Ag6Al (I4/mmm)
functional: r2SCAN
density of states N(E) averaged over approximately EF ± 0.2 eV: 0.251 states/eV per atom

Nb3As2P (Imm2), neutral As-on-P antisite, 36-atom cell, from the pure elements
functional: BEEF-vdW
remark: doubtful: it includes the strain energy of another functional's geometry
defect formation enthalpy ΔHf: 0.78 eV

Mo2NbTa (P4/mmm), Zr_Ta center, substituted fraction x = 1/8
functional: r2SCAN+SOC
density of states N(E) averaged over approximately EF ± 0.4 eV: 0.728 states/eV per atom

AsBi2Hf4Sb (P-3m1), P_As center, substituted fraction x = 1/4
functional: PBEsol
density of states N(E) averaged over approximately EF ± 0.4 eV: 0.316 states/eV per atom

Pt2Sn (I4/mmm), (100) surface, 5.9 Å film
functional: PBEsol
surface energy per unit area: 1.57 J/m^2

Pb4Se2SnTe3(010) slab (Imm2), 12.6 Å thick
functional: HSE12s
electron affinity (EA): 3.29 eV

Co3Fe5NiPd(110) slab (P4mm), 3.8 Å thick
functional: r2SCAN
density of states N(E) averaged over approximately EF ± 0.2 eV: 0.521 states/eV per atom
near-EF spin polarization: -46.36 %
largest on-site spin moment: 3.311 μB

ScHfAg (Pnma), (110) surface, 8.5 Å film
functional: HSE06
work function: 3.37 eV

GaGe2Hf3Ir3(10-10) slab (P-62m), 5.6 Å thick
functional: r2SCAN
mean nearest-neighbour distance: 2.614 Å
film thickness t from the outermost nuclear positions: 4.474 Å
minimum interatomic distance: 2.523 Å

Al3In3Rb4 (Imm2)
functional: MACE-MPA-0 (machine-learned potential)
formation energy from the elements: 0.02 eV per atom

Nb2Ta (I4/mmm)
functional: PBEsol
remark: without LO-TO splitting
ω_max(Γ): 195 cm⁻¹

NbO4Rh(010) slab (P2/c), 11.4 Å thick
functional: HISS
valence band maximum below the vacuum level: 8.50 eV

PdAg2GaF6 (P-1)
functional: PBEsol
density of states N(E) averaged over approximately EF ± 0.2 eV: 0.413 states/eV per atom
Voigt–Reuss–Hill shear modulus: 17.95 GPa
Hill Young's modulus EH: 49.32 GPa
νH: 0.374
polycrystalline longitudinal elastic wave velocity vl: 3.728 km/s
isotropic aggregate VS: 1.673 km/s

Cs2Ge2Hg3S8(110) slab (P-1), 8.0 Å thick
functional: HSE06
surface energy per unit area: 0.19 J/m^2

HfIn2 (Cmmm)
functional: PET-OMat-S (machine-learned potential)
Voigt–Reuss–Hill shear modulus: 39.50 GPa
Hill Young's modulus EH: 102.0 GPa
νH: 0.291
polycrystalline longitudinal elastic wave velocity vl: 3.632 km/s
isotropic aggregate VS: 1.971 km/s
θD from elastic constants: 232.9 K

Pb3Se2SnTe2 (P1), As_Te center (next to 4 Pb and 2 Sn), substituted fraction x = 1/8
functional: PBEsol
a: 4.369 Å
unit-cell edge length b: 7.584 Å
c: 7.619 Å
average distance from the impurity site to the 6 nearest atoms: 2.957 Å
change in average atomic volume: -1.909 %

rocksalt PoSr(001) slab, 13.5 Å thick
functional: PBEsol
surface energy per unit area: 0.31 J/m^2

ScCuSnSe2Te (Cmcm), (110) surface, 11.3 Å film
functional: r2SCAN
electron affinity (EA): 4.33 eV

AuIr2Zn3(110) slab (P4/mmm), 4.4 Å thick
functional: WC
work function: 4.88 eV

H4PtSr(001) slab (Immm), 14.0 Å thick
functional: PET-OMat-S+D3(BJ) (machine-learned potential)
surface energy per unit area: 0.45 J/m^2

Mo3Nb2Se10, Ta_Nb center (site 2 of 2) in a sheet, substituted fraction x = 1/4
functional: r2SCAN
density of states N(E) averaged over approximately EF ± 0.4 eV: 0.318 states/eV per atom

CrNiP (P-62m), neutral V_P center (9-fold site), 27-atom simulation cell
functional: PBEsol
remark: doubtful
mean radial displacement of the defect's first coordination shell (positive outward): -0.053 Å
maximum host-atom displacement: 0.139 Å

CuGe2O7Sr2(100) slab (P-421m), 4.1 Å thick
functional: PBEsol
electron affinity (EA): 4.14 eV

La3Pt7Ag2 (C2/m)
functional: optPBE-vdW
density of states N(E) averaged over approximately EF ± 0.4 eV: 0.566 states/eV per atom

O5Ta2 (Cmmm), Ce_Ta center, substituted fraction x = 1/12
functional: optB88-vdW
calculated widest gap in the density of states around EF: 2.005 eV
calculated energy of the lowest unoccupied state relative to the highest occupied state: 0.000 eV
lab value: O5Ta2 (phase not stated): band gap 4.0 eV (n-type)

BiIn3S6 (P21/m), (010) surface, 3.9 Å film
functional: r2SCAN
valence band maximum below the vacuum level: 6.35 eV

Ba2CuF2O2 (I4/mmm)
functional: N12
density of states N(E) averaged over approximately EF ± 0.4 eV: 0.124 states/eV per atom

orthorhombic AgCNS (Pnnm), Te_S center, substituted fraction x = 1/8
functional: PET-OMat-S (machine-learned potential)
energy of substitution: 0.69 eV

Ni4Au2Sn7 (C2/m)
functional: r2SCAN+rVV10
formation energy from the elements: -0.19 eV per atom

GeSiO4 (Pc), (010) surface, 21.2 Å film
functional: r2SCAN
valence band maximum below the vacuum level: 8.33 eV

Al5Ga3N7P (P3m1), Cd_Al center (site 1 of 5), substituted fraction x = 1/15
functional: SevenNet-0 (machine-learned potential)
energy of substitution: 4.35 eV

Pd4AgAu2 (C2/c)
functional: r2SCAN
mean separation ⟨d⟩ between gold and its 12 closest neighbors: 2.832 Å
mean separation ⟨d⟩ between silver and its 12 closest neighbors: 2.830 Å